WGeO4 (P213) by r²SCAN+rVV10 -> volume per atom 15.0 Å³ per atom